First-principles data

RbPu2SbS8 (space group Cm) by r²SCAN+rVV10 -> effective density of states in the valence band at 300 K 4.6e+19 per cm³, VB1–VB2 splitting in the spin channel of the VBM 0.16 eV, energy distance to the opposite-spin VBM 0.42 eV
Fe₇Sn₈ (space group P2/m, monoclinic) by r²SCAN -> 44 component of the elastic stiffness tensor in Voigt notation 53.6 GPa, 55 component of the elastic stiffness tensor in Voigt notation 55.5 GPa, 66 component of the elastic stiffness tensor in Voigt notation 50.3 GPa, 15 component of the elastic stiffness tensor in Voigt notation 1.0 GPa, 25 component of the elastic stiffness tensor in Voigt notation -22.6 GPa, 35 component of the elastic stiffness tensor in Voigt notation 2.9 GPa
SrRhPdGe₂ (space group P4/nmm, tetragonal) by r²SCAN -> 11 component of the elastic stiffness tensor in Voigt notation 162 GPa, 12 component of the elastic stiffness tensor in Voigt notation 73.4 GPa, 13 component of the elastic stiffness tensor in Voigt notation 78.4 GPa, 33 component of the elastic stiffness tensor in Voigt notation 137 GPa, 44 component of the elastic stiffness tensor in Voigt notation 49.6 GPa, 66 component of the elastic stiffness tensor in Voigt notation 54.4 GPa
LaY₂Pd₂AgIn₃ (space group Amm2, orthorhombic) by r²SCAN -> Bader partial charge averaged over La sites 1.41 e, Bader partial charge averaged over Y sites 1.68 e, Bader partial charge averaged over Pd sites -1.44 e, Bader partial charge averaged over Ag sites -0.85 e, Bader partial charge averaged over In sites -0.35 e